DFT-HSE06 run on N on O's site near the interface of amorphous Al2O3 on amorphous In3GaZn2O8, 0.1 Å into the amorphous In3GaZn2O8 from interface 1, at a site bonded to 1 Al + 1 Ga + 1 In (remark: one site in one model; one charge is only metastable; the glass itself may hold the carrier; includes a wider rearrangement of the stack; an unsure charge correction; its depth differs with its charge; this method missed its lab check) finished: defect level (+3/+2) above EV of a-In3GaZn2O8 = 2.66 eV, (+3/+2) charge transition level below the CBM of amorphous In3GaZn2O8 = -0.40 eV, defect level (+3/+2) above EV of a-Al2O3 = 2.49 eV, (+3/+2) charge transition level below the CBM of amorphous Al2O3 = 2.95 eV
DFT-r2SCAN run on In_Hf defect near the interface between amorphous HfO2 and the amorphous In3GaZn2O8 beneath it, 0.7 Å into the amorphous HfO2 from interface 2, at a site bonded to 8 O (remark: one site in one model; a metastable level in HSE06; the glass itself may hold the carrier; the same calculation in HSE06 missed its lab check) finished: defect level (0/-1) above EV of a-In3GaZn2O8 = 0.27 eV